Calculated properties

Cs12K3Au4 intermetallic (Im-3m, No. 229) by r²SCAN → density 2.69 g/cm³, energy above competing phases 35 meV/atom, cohesive energy 1.41 eV/atom, states at Fermi level 1.29 per eV per atom
tetragonal Na2ZnSnS4 by r²SCAN → electronic permittivity by r2SCAN 4.33
lithium magnesium chloride (Li2MgCl4) (Imma, No. 74) by HSE → net moment 0.00 μB per atom
pyrophanite (MnTiO3) (R-3, No. 148), (01-12) slab by r²SCAN → surface energy 1.17 J/m²
Sn2Sb2Se5 (Pnma, No. 62) by r²SCAN → volume 28.8 Å³ per atom
strontium lanthanum oxide (Sr2La2O5) (Cmce, No. 64), temperature: 300, carriers: electrons, doping: 19 by r2SCAN's bands with HSE06's correction to the gap (with spin-orbit coupling) → computed band gap with spin-orbit coupling 4.92 eV
Ti5ON4 (I4/m), spin-orbit: if heavy by r²SCAN → logarithmic mean energy of the phonons that couple in r2SCAN, with any correction for spin-orbit coupling 30.9 meV, London penetration depth without defects in r2SCAN, with any correction for spin-orbit coupling 45 nm, coherence length without defects in r2SCAN, with any correction for spin-orbit coupling 43 nm, spread of the superconducting gap over the Fermi surface in r2SCAN, with any correction for spin-orbit coupling 67 %, product of λ and the phonons' mean square energy in r2SCAN, with any correction for spin-orbit coupling 1043 meV²
sodium tin phosphide (NaSnP) (P63mc, No. 186), temperature: 300, grain: 20, mass of: Na, mass: 2.0 by Boltzmann equation in r2SCAN+rVV10, with Na's mass set to 2 → mean lattice thermal conductivity at 300 K by the Boltzmann equation in r2SCAN, with one element's mass changed 6.49 W/(m K), lattice thermal conductivity in its best direction at 300 K by the Boltzmann equation in r2SCAN, with one element's mass changed 8.38 W/(m K), lattice thermal conductivity in its worst direction at 300 K by the Boltzmann equation in r2SCAN, with one element's mass changed 2.71 W/(m K), ratio of the best direction's lattice thermal conductivity to the worst's at 300 K by the Boltzmann equation in r2SCAN, with one element's mass changed 3.09, mean lattice thermal conductivity with one isotope of each element at 300 K by the Boltzmann equation in r2SCAN, with one element's mass changed 6.93 W/(m K), mean width of the phonons, as a share of their frequency, at 300 K by the Boltzmann equation in r2SCAN, with one element's mass changed 3.13 %